Simulation summary

Q: What does r2SCAN+rVV10 give for C32H28Br2N8O2 in P-1?
A: The calculated direct gap E_g^dir is 2.75 eV.

Task: estimate the r2SCAN+rVV10 shifted to the HSE06 gap result for C10H2N4O8Pb3 in C2/c.
Answer: direct absorption onset at α = 1 μm⁻¹ 4.36 eV, calculated E_onset − E_g 0.17 eV, direct absorption onset at α = 10 μm⁻¹ 4.47 eV, absorption coefficient at 589 nm from direct transitions 0.00 per μm and maximum theoretical PV efficiency for a 0.5-micrometer-thick absorber (direct absorption only) 0.0 %

Q: What does r2SCAN+rVV10 give for C12H11N3OS in P-1?
A: The ΔE_hull is 255 meV atom⁻¹, the energy of cohesion is 4.98 eV atom⁻¹ and the ρ_calc is 1.54 g/cm3.

Task: estimate the r2SCAN+rVV10 result for Sb-121 Mossbauer data on Sb2OSe2 in C2/m.
Answer: site-averaged isomer shift δ_IS (rel. to InSb) -5.20 mm/s

Q: What does r2SCAN give for Mg3Pt12Si in P4/mmm?
A: The mean atoms-in-molecules (AIM) basin volume for Mg is 4.9 Å^3, the mean atoms-in-molecules (AIM) basin volume for Pt is 17.9 Å^3 and the mean atoms-in-molecules (AIM) basin volume for Si is 10.4 Å^3.

Task: estimate the r2SCAN result for BaNi6P2 in P4/mmm.
Answer: reflectance at a wavelength of 450 nm 46 %, reflectance at a wavelength of 550 nm 54 %, reflectance at a wavelength of 633 nm 58 % and reflectance at a wavelength of 650 nm 58 %

Task: estimate the r2SCAN result for YScNi2Si4 in Amm2.
Answer: formation energy -0.81 eV atom⁻¹

Q: What does r2SCAN+U+rVV10 give for Rb3KVCl6 in R-3c?
A: The 3p orbital population per Cl atom (occupied states) is 5.7 and the occupied Cl 3p band center relative to the valence band maximum is -3.12 eV.

Task: estimate the r2SCAN result for Cs2UO2(P2O7) in Pmmn.
Answer: 3p orbital population per P atom (occupied states) 1.1, occupied P 3p band center relative to the valence band maximum -4.90 eV, 2p orbital population per O atom (occupied states) 4.8 and occupied O 2p band center relative to the valence band maximum -2.52 eV

Q: What does r2SCAN give for Bi3MgZn2O8 in P-1?
A: The saturation magnetic polarisation J_s is 0.032 T and the P(E_F) is 21 %.

Q: What does r2SCAN give for Ti4SiB in P4/mcc (remark: metallic, and in good metals electrons carry most of the heat)?
A: The bulk/shear modulus ratio is 1.47, the P-wave velocity V_P is 8.14 km/s, the sound velocity v_T (shear mode) is 4.86 km/s, the v_m is 5.38 km/s, the Debye temperature is 664 K and the theoretical minimum κ_L is 1.7 W/m-K.

Q: What does r2SCAN give for Lu2FeB6 in Pbam (remark: metallic, and in good metals electrons carry most of the heat)?
A: The bulk/shear modulus ratio is 1.05, the P-wave velocity V_P is 7.32 km/s, the sound velocity v_T (shear mode) is 4.74 km/s, the v_m is 5.20 km/s, the Debye temperature is 727 K and the theoretical minimum κ_L is 2.1 W/m-K.

Q: What does r2SCAN give for Ca2Ga6Al in P-3m1?
A: The reflectance at a wavelength of 450 nm is 67 %, the reflectance at a wavelength of 550 nm is 69 %, the reflectance at a wavelength of 633 nm is 66 % and the reflectance at a wavelength of 650 nm is 66 %.

Q: What does r2SCAN give for Ag3GeCl2F6 in C2/m?
A: The silver 4d density of states at the Fermi energy per eV per silver atom is 0.63, the germanium 4s density of states at the Fermi energy per eV per germanium atom is 0.001, the germanium 4p density of states at the Fermi energy per eV per germanium atom is 0.004, the chlorine 3p density of states at the Fermi energy per eV per chlorine atom is 0.62 and the fluorine 2p density of states at the Fermi energy per eV per fluorine atom is 0.049.

Q: What does r2SCAN give for SrPtSn3 in I4mm?
A: The reflection dip wavelength λ_dip is 700 nm and the reflectivity at the dip wavelength is 52 %.

Task: estimate the r2SCAN+U+rVV10 result for InTiSnCl6 in C2.
Answer: unsigned quadrupole coupling constant (QCC) of Ti 29.2 MHz, highest nuclear quadrupole resonance frequency of titanium 6.26 MHz, V_zz at the Sn nucleus -7.88 ×10²¹ V/m² and EFG asymmetry (Sn) 0.76

Q: What does r2SCAN give for Hf2Pd2Cu2InAl in P-4m2?
A: The real part of the dielectric function at 633 nm is -3.6 and the imaginary part of the dielectric function at 633 nm is 14.

Task: estimate the r2SCAN+rVV10 result for calcium arsenide in P-3m1.
Answer: bulk modulus 40 GPa

Task: estimate the r2SCAN+rVV10 result for RbZnI3 in Cmc2_1.
Answer: mean atoms-in-molecules (AIM) basin volume for Rb 32.9 Å^3, mean atoms-in-molecules (AIM) basin volume for Zn 15.1 Å^3 and mean atoms-in-molecules (AIM) basin volume for I 51.2 Å^3

Q: What does r2SCAN give for CrRu2Zn in P4/mmm?
A: The V_zz at the Cr nucleus is -0.55 ×10²¹ V/m², the EFG asymmetry (Cr) is 0.00, the unsigned quadrupole coupling constant (QCC) of Cr is 1.98 MHz, the highest nuclear quadrupole resonance frequency of chromium is 0.991 MHz, the V_zz at the Ru nucleus is 0.04 ×10²¹ V/m² and the V_zz at the Zn nucleus is 0.61 ×10²¹ V/m².

Q: What does r2SCAN give for Sr5Si2Sb in I4/mcm?
A: The elastic shear modulus is 26.8 GPa, the Young modulus is 64.2 GPa, the Poisson's ratio is 0.20, the ρ_calc is 3.83 g/cm3, the bulk modulus B is 35.1 GPa and the A^U is 0.17.

Q: What does r2SCAN give for Y3RuRh2 in Cmmm?
A: The bulk modulus is 118 GPa.

Task: estimate the r2SCAN shifted to the HSE06 gap+SOC result for Tl2ZnBr3Cl in P2_1/m.
Answer: direct absorption onset at α = 1 μm⁻¹ 3.91 eV, calculated E_onset − E_g 0.12 eV, direct absorption onset at α = 10 μm⁻¹ 4.32 eV, absorption coefficient at 589 nm from direct transitions 0.00 per μm and maximum theoretical PV efficiency for a 0.5-micrometer-thick absorber (direct absorption only) 0.1 %

Task: estimate the r2SCAN result for Cu5GaP in P4/mmm.
Answer: reflectance at a wavelength of 450 nm 41 %, reflectance at a wavelength of 550 nm 45 %, reflectance at a wavelength of 633 nm 51 % and reflectance at a wavelength of 650 nm 54 %